[r2SCAN] amorphous In-Ga-Zn-O (In:Ga:Zn = 5:1:6), H atom (neighbours Zn at 1.82 Å (which has 4 O), Zn at 1.83 Å (3 O), In at 2.23 Å (5 O); nearest O at 2.44 and 2.50 Å; H at 2.23 Å) at an O vacancy holding two H (charge 0; as two H on metals; the missing O was bonded to 1 In and 3 Zn; nearest metals Zn at 1.9 Å, Zn at 1.9 Å, In at 2.1 Å, Zn at 2.2 Å and In at 3.6 Å) (remark: such values missed their lab check, which had only other elements; a learned potential made the glass): ²H quadrupole coupling constant C_Q = 0.037 MHz, ηQ = 0.77
[r2SCAN] amorphous In-Ga-Zn-O (In:Ga:Zn = 1:2:1), H atom (neighbours Ga at 1.61 Å (which has 4 O); nearest O at 2.64 and 2.81 Å) at an O vacancy holding one H (charge +1; as H on metal; the missing O was bonded to 3 Ga; nearest metals Ga at 1.9 Å, Ga at 2.3 Å, Ga at 2.3 Å, Zn at 2.5 Å and Ga at 3.4 Å) (remark: such values missed their lab check, which had only other elements; a learned potential made the glass): ²H quadrupole coupling constant C_Q = 0.065 MHz, ηQ = 0.17
[LAK on r2SCAN geometries] In-Ga-O in the amorphous phase (In:Ga at. ratio 1:1), H atom (of a hydroxyl; nearest O at 0.999 and 1.64 Å; its O has Ga at 1.88 Å (which has 4 O), Ga at 2.12 Å (5 O), In at 2.39 Å (6 O)) at interstitial H (charge +1; as a hydroxyl; nearest metals Ga at 2.3 Å, Ga at 2.3 Å, Ga at 2.5 Å, Ga at 2.9 Å and In at 3.2 Å) (remark: such values missed their lab check, which had only other elements; a learned potential made the glass): ²H quadrupole coupling constant C_Q = 0.190 MHz, ηQ = 0.05
[r2SCAN] Ga-Zn-O in the amorphous phase (Ga:Zn at. ratio 1:5), H atom (of a hydroxyl; nearest O at 1.003 and 1.71 Å; its O has Zn at 1.94 Å (which has 4 O), Zn at 2.05 Å (4 O), Zn at 2.07 Å (4 O)) at interstitial H (charge +1; as a hydroxyl; nearest metals Zn at 2.4 Å, Zn at 2.4 Å, Zn at 2.6 Å, Zn at 2.8 Å and Zn at 2.8 Å) (remark: such values missed their lab check, which had only other elements; a learned potential made the glass; includes a lasting rearrangement of the glass): ²H quadrupole coupling constant C_Q = 0.187 MHz, ηQ = 0.06
[LAK on r2SCAN geometries] amorphous In-Zn oxide (In:Zn = 1:1), H atom (of a hydroxyl; nearest O at 0.989 and 1.71 Å; its O has In at 2.14 Å (which has 6 O), In at 2.19 Å (6 O), In at 2.39 Å (6 O)) at an O vacancy holding two H (charge +2; as one H on metal and a hydroxyl; the missing O was bonded to 4 In; nearest metals In at 2.0 Å, In at 2.1 Å, In at 2.4 Å, In at 2.6 Å and In at 3.5 Å) (remark: such values missed their lab check, which had only other elements; a learned potential made the glass): ²H quadrupole coupling constant C_Q = 0.217 MHz, ηQ = 0.03
[r2SCAN] In-Ga-O in the amorphous phase (In:Ga at. ratio 3:1), H atom (neighbours In at 1.92 Å (which has 4 O), In at 2.02 Å (5 O); nearest O at 2.69 and 2.95 Å) at an O vacancy holding one H (charge +1; as H on metal; the missing O was bonded to 3 In and 1 Ga; nearest metals In at 2.1 Å, In at 2.4 Å, In at 2.5 Å, Ga at 3.2 Å and Ga at 3.4 Å) (remark: such values missed their lab check, which had only other elements; a learned potential made the glass; includes a lasting rearrangement of the glass; the sign means little, as η is near 1): ²H quadrupole coupling constant C_Q = -0.031 MHz, ηQ = 0.90
[LAK on r2SCAN geometries] amorphous In-Ga-Zn-O (In:Ga:Zn = 1:3:2), H atom (of a hydroxyl; nearest O at 0.986 and 1.85 Å; its O has Zn at 2.04 Å (which has 4 O), In at 2.19 Å (6 O), In at 2.33 Å (5 O)) at interstitial H (charge -1; as a hydroxyl; nearest metals Zn at 2.5 Å, In at 2.7 Å, Ga at 2.8 Å, In at 2.8 Å and In at 3.0 Å) (remark: such values missed their lab check, which had only other elements; a learned potential made the glass; metals trap two of the electrons, and in HSE06 such forms are almost never as stable as charge +1; includes a lasting rearrangement of the glass): ²H quadrupole coupling constant C_Q = 0.229 MHz, ηQ = 0.03
[r2SCAN] a-InGaZnO4, H atom (of a hydroxyl; nearest O at 0.982 and 1.93 Å; its O has Ga at 1.86 Å (which has 5 O), In at 2.14 Å (5 O)) at interstitial H (charge -1; as a hydroxyl; nearest metals Ga at 2.3 Å, In at 2.8 Å, In at 2.9 Å, In at 3.2 Å and In at 3.3 Å) (remark: such values missed their lab check, which had only other elements; a learned potential made the glass; it may ionize in a larger cell; metals trap two of the electrons, and in HSE06 such forms are almost never as stable as charge +1): ²H quadrupole coupling constant C_Q = 0.244 MHz, ηQ = 0.08
[HSE06 on r2SCAN geometries] amorphous In-Ga-Zn-O (In:Ga:Zn = 3:2:1), H atom (neighbours In at 1.94 Å (which has 5 O), Ga at 2.05 Å (5 O), In at 2.29 Å (5 O); nearest O at 2.59 and 2.61 Å) at an O vacancy holding one H (charge -1; as H on metal; the missing O was bonded to 3 In and 1 Ga; nearest metals Ga at 2.0 Å, In at 2.3 Å, In at 2.3 Å, In at 2.8 Å and Zn at 3.5 Å) (remark: such values missed their lab check, which had only other elements; a learned potential made the glass; it may ionize in a larger cell; metals trap two of the electrons, and in HSE06 such forms are almost never as stable as charge +1; includes a lasting rearrangement of the glass): ²H quadrupole coupling constant C_Q = 0.024 MHz, ηQ = 0.56
[r2SCAN] In-Ga-O in the amorphous phase (In:Ga at. ratio 1:2), H atom (of a hydroxyl; nearest O at 0.978 and 1.93 Å; its O has Ga at 2.09 Å (which has 5 O), In at 2.22 Å (6 O), Ga at 2.30 Å (5 O)) at interstitial H (charge -1; as a hydroxyl; nearest metals Ga at 2.5 Å, In at 2.6 Å, Ga at 2.6 Å, In at 2.8 Å and Ga at 2.9 Å) (remark: such values missed their lab check, which had only other elements; a learned potential made the glass; metals trap two of the electrons, and in HSE06 such forms are almost never as stable as charge +1; includes a lasting rearrangement of the glass): ²H quadrupole coupling constant C_Q = 0.255 MHz, ηQ = 0.07
[HSE06 on r2SCAN geometries] a-In2O3, H atom (of a hydroxyl; nearest O at 0.976 and 2.17 Å; its O has In at 2.17 Å (which has 6 O), In at 2.37 Å (6 O), In at 2.45 Å (5 O)) at an O vacancy holding two H (charge +2; as one H on metal and a hydroxyl; the missing O was bonded to 4 In; nearest metals In at 2.0 Å, In at 2.3 Å, In at 2.4 Å, In at 3.0 Å and In at 3.7 Å) (remark: such values missed their lab check, which had only other elements; a learned potential made the glass): ²H quadrupole coupling constant C_Q = 0.267 MHz, ηQ = 0.05
[r2SCAN] amorphous In-Ga-Zn-O (In:Ga:Zn = 5:1:3), H atom (of a hydroxyl; nearest O at 1.010 and 1.67 Å; its O has Ga at 1.89 Å (which has 4 O), In at 2.16 Å (6 O)) at interstitial H (charge -1; as a hydroxyl; nearest metals Ga at 2.4 Å, Ga at 2.5 Å, In at 2.6 Å, Zn at 3.0 Å and In at 3.1 Å) (remark: such values missed their lab check, which had only other elements; a learned potential made the glass; it may ionize in a larger cell; metals trap two of the electrons, and in HSE06 such forms are almost never as stable as charge +1; includes a lasting rearrangement of the glass): ²H quadrupole coupling constant C_Q = 0.170 MHz, ηQ = 0.14